LiAl4O5(OH)3 (Pm, no. 6) / r2SCAN / enthalpy of formation: -2.58 eV atom⁻¹
Ag2Mo3O9 (P-3m1, no. 164) / r2SCAN / enthalpy of formation: -1.68 eV atom⁻¹
Ca9FeO10 (C2/m, no. 12) / r2SCAN+U / enthalpy of formation: -3.09 eV atom⁻¹
KBaBi (P63/mmc, no. 194) / r2SCAN / enthalpy of formation: -0.93 eV atom⁻¹
Ti3TaO8 (P-4m2) / r2SCAN / enthalpy of formation: -3.23 eV atom⁻¹
Na2Al4O7 (P-1) / r2SCAN / enthalpy of formation: -2.96 eV atom⁻¹
ordered MgHfTe2I0.5Br1.5 (P3m1, no. 156) / r2SCAN+rVV10 / enthalpy of formation: -1.27 eV atom⁻¹
Pd5GeSb (P4/mmm) / vdW-DF-cx / enthalpy of formation: -0.45 eV atom⁻¹
BaLa5In2 (P4/mmm) / PBEsol / enthalpy of formation: -0.26 eV atom⁻¹
ordered Hf0.5Zr0.5Os (P4/mmm, no. 123) / r2SCAN / enthalpy of formation: -0.70 eV atom⁻¹
Ag2ZnSnTeS3 (Cm, no. 8) / r2SCAN+rVV10 / enthalpy of formation: -0.39 eV atom⁻¹
CaGeSi (P-6m2, no. 187) / r2SCAN / enthalpy of formation: -0.34 eV atom⁻¹